r²SCAN run on BaAgAuF6 [C2, no. 5], strained +6.75% in shear between [001] and [010] finished: strain energy = 0.323 meV atom⁻¹, tangential stress = 0.105 GPa
HSE06 run on ScRu2P2 [I4/mmm, no. 139] finished: density of states within about 0.2 eV of the Fermi energy = 0.299 states/eV per atom